First-principles data

bare monoclinic-phase ZrO<sub>2</sub> (-111) substrate, surface Zr atom (bonded to 6 O and H; 1.3 Å below the adsorbate-free surface's top heavy atom) beside intact adsorbed trisilylamine, coverage 0.75 per nm²; PBEsol ΔSCF on r2SCAN+rVV10 geometries (remark: its lab check passed, but had no case like this; its calibration, in a metal, may not carry over; at best metastable, as a reacted form is lower; less sure for a transition metal in a compound); Zr 3d5/2 core ionization energy (relative to the vacuum level of the surface with no adsorbate, calibrated using one experimental peak) 186.35 eV